First-principles data

(120) tetragonal PdS surface by r2SCAN -> surface energy σ 0.9 J/m2